Calculated properties

crystal & symmetry & theory & formation energy per atom [eV atom⁻¹] \\
\hline
Sn2C5Si & P3m1 & DFT (PBEsol) & 1.09 \\
PbFCl-type lanthanum sulfofluoride & - & PET-MAD-S 1.6 (machine-learned potential) & -3.50 \\